Within transition-state theory with Eckart tunneling on PBE0-D3(BJ)//ωB97X-D3(BJ), the gas-phase reaction HfI4 + SiCl(OSiH3)3 → HfClI3 + SiI(OSiH3)3 (second reactant: a molecular model of a chloride; surface modeled: silica) (remark: not checked against measurements; another of the model's groups binds in the highest saddle, which may lie too low) is found to have a decadic logarithm of the reaction rate constant in cm³ per molecule per second at 100 °C in the high-pressure limit of -26.1, a decadic logarithm of the reaction rate constant in cm³ per molecule per second at 200 °C in the high-pressure limit of -24.2, a decadic logarithm of the reaction rate constant in cm³ per molecule per second at 300 °C in the high-pressure limit of -22.9 and a decadic logarithm of the reaction rate constant in cm³ per molecule per second at 400 °C in the high-pressure limit of -22.0.
Within transition-state theory with Eckart tunneling on r2SCAN-D4//ωB97X-D3(BJ), the gas-phase oxidative addition Ir(C2H4)Cp + CH3OH → IrH(C2H4)(CH3O)Cp (remark: the same calculation in ωB97M-V missed its lab check on rates; overstated, as the saddle lies below the reactants; may be far slower at low pressure) is found to have a decadic logarithm of the reaction rate constant in cm³ per molecule per second at 100 °C in the high-pressure limit of -11.2, a decadic logarithm of the reaction rate constant in cm³ per molecule per second at 200 °C in the high-pressure limit of -12.0, a decadic logarithm of the reaction rate constant in cm³ per molecule per second at 300 °C in the high-pressure limit of -12.4 and a decadic logarithm of the reaction rate constant in cm³ per molecule per second at 400 °C in the high-pressure limit of -12.7.
Within transition-state theory with Eckart tunneling on CCSD(T)//ωB97X-D3(BJ), the gas-phase formation of AlF$_2$I and HF from AlF$_3$ and HI by protonolysis (remark: the same calculation in ωB97M-V missed its lab check on rates; overstated, as the saddle lies below the reactants; its basis overbinds saddles with such heavy atoms, so the barrier is probably too low) is found to have a decadic logarithm of the reaction rate constant in cm³ per molecule per second at 100 °C in the high-pressure limit of -14.3, a decadic logarithm of the reaction rate constant in cm³ per molecule per second at 200 °C in the high-pressure limit of -13.4, a decadic logarithm of the reaction rate constant in cm³ per molecule per second at 300 °C in the high-pressure limit of -13.1 and a decadic logarithm of the reaction rate constant in cm³ per molecule per second at 400 °C in the high-pressure limit of -12.9.
the gas-phase abstraction Ni(tmeda)Cl2 + OH → Ni(CH3N(CH3)CH2CHN(CH3)CH3)Cl2 + H2O (tmeda: tetramethylethylenediamine) was studied in transition-state theory with Eckart tunneling on r2SCAN-D4//ωB97X-D3(BJ) (remark: not checked against measurements; spin-contaminated), where its decadic logarithm of the reaction rate constant in cm³ per molecule per second at 100 °C in the high-pressure limit equals -9.5, its decadic logarithm of the reaction rate constant in cm³ per molecule per second at 200 °C in the high-pressure limit equals -10.1, its decadic logarithm of the reaction rate constant in cm³ per molecule per second at 300 °C in the high-pressure limit equals -10.7 and its decadic logarithm of the reaction rate constant in cm³ per molecule per second at 400 °C in the high-pressure limit equals -11.1.
MoO$_2$Cl$_2$ + SiH$_2$Cl$_2$ → MoO$_2$(SiHCl$_2$)Cl + HCl (silylation, gas phase) was studied in transition-state theory with Eckart tunneling on r2SCAN-D4//ωB97X-D3(BJ) (remark: not checked against measurements), where its decadic logarithm of the reaction rate constant in cm³ per molecule per second at 100 °C in the high-pressure limit equals -36.7, its decadic logarithm of the reaction rate constant in cm³ per molecule per second at 200 °C in the high-pressure limit equals -32.0, its decadic logarithm of the reaction rate constant in cm³ per molecule per second at 300 °C in the high-pressure limit equals -28.9 and its decadic logarithm of the reaction rate constant in cm³ per molecule per second at 400 °C in the high-pressure limit equals -26.7.
the gas-phase reaction MoO2Br2 + Si(OH)(CH3)(OSiH3)2 → MoO2(OSi(CH3)(OSiH3)2)Br + HBr (second reactant: a molecular model of a silanol beside a methyl; surface modeled: a low-k organosilicate) was studied in transition-state theory with Eckart tunneling on PBE0-D3(BJ)//ωB97X-D3(BJ) (remark: not checked against measurements), where its decadic logarithm of the reaction rate constant in cm³ per molecule per second at 100 °C in the high-pressure limit equals -20.4, its decadic logarithm of the reaction rate constant in cm³ per molecule per second at 200 °C in the high-pressure limit equals -19.8, its decadic logarithm of the reaction rate constant in cm³ per molecule per second at 300 °C in the high-pressure limit equals -19.3 and its decadic logarithm of the reaction rate constant in cm³ per molecule per second at 400 °C in the high-pressure limit equals -18.9.
the gas-phase insertion SnCl4 + SiF2 → Sn(SiClF2)Cl3 was studied in transition-state theory with Eckart tunneling on r2SCAN-D4//ωB97X-D3(BJ) (remark: the same calculation in ωB97M-V missed its lab check on rates; may be far slower at low pressure), where its decadic logarithm of the reaction rate constant in cm³ per molecule per second at 100 °C in the high-pressure limit equals -13.0, its decadic logarithm of the reaction rate constant in cm³ per molecule per second at 200 °C in the high-pressure limit equals -13.2, its decadic logarithm of the reaction rate constant in cm³ per molecule per second at 300 °C in the high-pressure limit equals -13.4 and its decadic logarithm of the reaction rate constant in cm³ per molecule per second at 400 °C in the high-pressure limit equals -13.4.
the gas-phase reaction Si(OCH3)3(CH2CH2CH3) + cyclo[OSiH2OSiH2OSiH2OSiH2] → Si(OCH3)2(CH2CH2CH3)(OSiH2OSiH2OSiH2OSiH2OCH3) (second reactant: a molecular model of a siloxane ring of four Si; surface modeled: silica) was studied in transition-state theory with Eckart tunneling on r2SCAN-D4//ωB97X-D3(BJ) (remark: not checked against measurements), where its decadic logarithm of the reaction rate constant in cm³ per molecule per second at 100 °C in the high-pressure limit equals -29.8, its decadic logarithm of the reaction rate constant in cm³ per molecule per second at 200 °C in the high-pressure limit equals -27.2, its decadic logarithm of the reaction rate constant in cm³ per molecule per second at 300 °C in the high-pressure limit equals -25.5 and its decadic logarithm of the reaction rate constant in cm³ per molecule per second at 400 °C in the high-pressure limit equals -24.2.